CaNi$_{4}$O$_{8}$ (space group R$\bar{3}$m), +1% biaxial strain parallel to (0001) / SevenNet-l3i5 (machine-learned potential) / lowest zone-centre optic mode frequency (negative when imaginary) 118.5 1/cm
wakefieldite (yttrium orthovanadate), -3% biaxial strain parallel to (001) / DD-r²SCANH / calculated band gap E$_{g}$ 5.48 eV [observed: unstrained YVO4 (I41/amd): band gap = 3.5 eV (host of activated phosphor)]
CdMg$_{2}$O$_{4}$Zn (space group P$\bar{4}$m2), -0.5% [001] uniaxial strain / optPBE-vdW / E$_{strain}$ 0.057 meV per atom / σ (uniaxial, tension positive) -0.233 GPa
BaLi$_{2}$Na$_{2}$P$_{2}$ (space group R$\bar{3}$m) / DFT (PBEsol) / m$_{e}$* 0.38 m₀
CuGaHg$_{2}$S$_{2}$Te$_{2}$ (space group C2) / DFT-LDA / frequency of the highest optical mode at Γ in the computed cell 320.4 1/cm
Ga$_{3}$P$_{2}$Sb (space group Cm) / DFT (r2SCAN) / lowest zone-centre optic mode frequency (negative when imaginary) 52.26 1/cm
CdPb3S3Se (space group R3m) / r²SCAN+rVV10 / m$_{e}$* 0.67 m₀
In5N4P (space group R3m), -0.75% uniaxial strain along [0001] / DFT (PBEsol) (remark: without LO-TO splitting) / highest optical phonon frequency at Γ 559 1/cm
Ba$_{4}$CdZn (space group Cmmm) / hybrid DFT (HSE06) / bulk modulus K 14 GPa
W4S3Se5 (space group P3m1) / r²SCAN+D3(BJ) / a 3.247 Å / c 25.66 Å / crystal density 8.694 g/cm³ / average nearest-neighbor distance ⟨d$_{NN}$⟩ 2.468 Å / shortest Se nearest-neighbour distance 2.518 Å / longest Se bond length in the first coordination shell 2.525 Å
B4P3Sb (space group P3m1), +0.5% uniaxial strain along [1-100] / DFT (r2SCAN) / a 3.333 Å / c 11.05 Å / crystal density 4.038 g/cm³ / average nearest-neighbor distance ⟨d$_{NN}$⟩ 1.997 Å / shortest Sb nearest-neighbour distance 2.131 Å / longest Sb bond length in the first coordination shell 2.289 Å
As$_{4}$BeMgPb$_{2}$ (space group I$\bar{4}$) / PET-OMAD-S (machine-learned potential) / V/N 25.7 Å³ per atom
YScAuAg (space group P4mm) / DFT (r2SCAN) / a 3.491 Å / c 7.043 Å / crystal density 8.484 g/cm³ / average nearest-neighbor distance ⟨d$_{NN}$⟩ 2.971 Å
defect chalcopyrite CdGa2Se4 (space group I-4) / DFT-LDA / calculated min. direct gap 1.274 eV [observed: smallest direct gap = 2.5 eV (photoconductivity)]
CdZnSe2 (space group P-4m2), -1% biaxial strain in the (001) plane / DFT (PBEsol) (remark: without LO-TO splitting) / highest optical phonon frequency at Γ 205 1/cm
Cd$_{3}$Mg$_{3}$Se$_{5}$Te (space group P3m1), -1.6% [0001] uniaxial strain / DFT-LDA (remark: doubtful: the cell isn't fully relaxed) / calculated min. direct gap 0.402 eV